Calculated properties

K2VBr3F (Immm); HSE06 hybrid DFT (remark: not the ground state); formation energy -2.09 eV per atom
RhCuTe4 (P2/m), +1.6% uniaxial strain along [100]; SevenNet-l3i5 (machine-learned potential); mean atomic volume 25.3 Å3/atom
Cr3Si-type V₃Pt, [110] axis strained by +1.5%, remaining dimensions unchanged; HISS; calculated energy band gap 0.00 eV; vs measured: unstrained V3Pt (A15, Pm-3n): band gap 0 eV (a metal, no gap)
CuCoP (P4/nmm); SOGGA; net magnetization 0.04 Bohr magnetons per atom
Li₂PtO₃ (C2/m), [100] axis strained by +2.25%, remaining dimensions unchanged; DFT (PBEsol); lowest optical phonon frequency at Γ (imaginary shown as negative) 108.8 cm⁻¹; average high-frequency dielectric constant 5.514; zero-frequency electronic refractive index (directional average) 2.348
N₂H₈AtCl (F4̄3m), at a pressure of 6 GPa; r2SCAN meta-GGA (remark: doubtful: two programs disagree under PBEsol; without LO-TO splitting); highest phonon wavenumber at q = 0 (without LO–TO splitting) 3231 cm⁻¹
VPd₂ (Immm), uniaxial strain ε = -1.6% along [001]; HSE06 hybrid DFT; N(E) within ~0.2 eV of EF 0.625 states/eV per atom; average Fermi velocity 5.403 10⁵ m/s; ΔE vs. the undeformed cell 1.702 meV/atom; tension-positive uniaxial stress -2.621 GPa
Bi2WO6 (Aea2), at 6 GPa; r2SCAN meta-GGA; lowest optical phonon frequency at Γ (imaginary shown as negative) -101.0 cm⁻¹; average high-frequency dielectric constant 6.006; zero-frequency electronic refractive index (directional average) 2.451
LiLuS2 (I41/amd); LDA (VWN); hole effective mass (harmonic mean over directions) 0.514 m0
Y5Si2O12 (C2/m); WC; N(E) within ~0.4 eV of EF 0.515 states/eV per atom
AuCN (P6mm); r2SCAN meta-GGA (remark: doubtful: it includes the strain energy of another functional's geometry); formation energy 0.32 eV per atom
Cd₂Zn₂SeS₃ (C2); HSE06 hybrid DFT; calculated min. direct gap 2.336 eV
FeSi₂ (I4/mcm); HSE06 hybrid DFT (remark: not the ground state); net magnetization 0.47 Bohr magnetons per atom
NbCo₄Ag (F4̄3m); PET-OMat-S (machine-learned potential); lowest optical phonon frequency at Γ (imaginary shown as negative) 122.4 cm⁻¹
IrRh3P4S4 (R3); RS-DDH; calculated energy band gap 2.01 eV
L10 AuPd; HSE12s; N(E) within ~0.4 eV of EF 0.448 states/eV per atom
Sc3HfZr2Ni6 (C2/m), -1% biaxial strain in the (001) plane; PET-MAD-S 1.6 (machine-learned potential); lowest optical phonon frequency at Γ (imaginary shown as negative) 23.74 cm⁻¹
NbMo₂ (Cmcm); PET-OMAD-S (machine-learned potential); Voigt–Reuss–Hill shear modulus 78.88 GPa; E_VRH 211.7 GPa; Poisson's ratio (Voigt–Reuss–Hill average) 0.342; speed of sound (longitudinal, polycrystalline) 5.767 km/s; transverse sound velocity vt of the polycrystalline aggregate 2.828 km/s; Debye temperature ΘD from the average sound velocity 375.4 K
HfZrPt₄Ni₂ (I4/mmm); PBEsol+DMFT; largest persistent d-electron local moment in the paramagnet 0.036 μB; max. d-shell μ_inst 1.011 μB; m*/m_band 1.157
Y₂BiSbSe₆ (Pm); GLLB-SC; hole effective mass (harmonic mean over directions) 0.834 m0
ordered ZrS₁.₅Te₀.₅ (P3m1), +0.5% (0001) biaxial strain; r2SCAN+rVV10; mean atomic volume 25.0 Å3/atom
Pt₂Ag₅ (C2/m); AM05 (remark: doubtful: it includes the strain energy of another functional's geometry); formation energy 0.03 eV per atom
Rb₂AuAgSe₂ (C2/m); BEEF-vdW; hole effective mass (harmonic mean over directions) 1.289 m0; Voigt–Reuss–Hill shear modulus 5.50 GPa; E_VRH 14.53 GPa; Poisson's ratio (Voigt–Reuss–Hill average) 0.322; speed of sound (longitudinal, polycrystalline) 2.153 km/s
NaCl-type CdS; r2SCAN meta-GGA; Γ-point frequency of the computational cell's topmost phonon branch 258.7 cm⁻¹